Computed values

* Nb2Hf in P-6m2, no. 187: r2SCAN meta-GGA mass density 10.39 g/cm³, mean nearest-neighbour distance 2.811 Å, a 4.891 Å, c lattice constant 2.811 Å, Nb-site bond distance averaged over the first neighbor shell 3.060 Å